amorphous InZnO_x (In/Zn = 2/1), In atom (neighbours O at 2.02, 2.08, 2.16 and 2.18 Å; H at 1.85 Å; nearest metal In at 3.17 Å; 1.85 Å from the defect) at an O vacancy with one H 3.1 Å away (charge -1; as H on metal; the missing O was bonded to 3 In; the metals nearest to the vacant site are In at 1.5 Å, In at 2.1 Å, In at 2.4 Å, Zn at 2.4 Å and In at 3.6 Å)
functional: LAK ΔSCF on r²SCAN geometries
remark: not checked against measurements; a learned potential made the glass; it may ionize in a larger cell; metals trap two of the electrons, and in HSE06 such forms are almost never as stable as charge +1; includes a lasting rearrangement of the glass; without the cell's charged background, about 0.2 eV higher per unit of positive charge
core-level In 3d binding-energy shift (relative to its element's mean in the defect-free film): -0.19 eV

a-InGaZnO (In:Ga:Zn = 4:1:1), In atom (neighbours O at 2.13, 2.16, 2.20, 2.25 and 2.28 Å; H at 1.78 Å; nearest metal In at 3.21 Å; 1.78 Å from the defect) at an O vacancy holding two H (charge 0; as two H on metals; the missing O was bonded to 3 In; nearest metals In at 2.1 Å, In at 2.2 Å, In at 2.2 Å, In at 3.0 Å and In at 3.4 Å)
functional: r²SCAN ΔSCF
remark: not checked against measurements; a learned potential made the glass
core-level In 3d binding-energy shift (relative to its element's mean in the defect-free film): -0.13 eV